r2SCAN+U predicts that Mg2InMoO6 in P1 (at T = 600 K) has a lattice thermal conductivity of 3.3 W/m-K, an isotopically pure lattice thermal conductivity of 3.3 W/m-K, a lattice thermal conductivity at a crystallite size of 100 nm of 2.7 W/m-K, a phonon thermal diffusivity of 0.96 mm²/s, an isochoric heat capacity per unit volume of 3.45 MJ/(m³ K) and a specific-heat-weighted anharmonic phonon linewidth in percent of frequency of 4.5.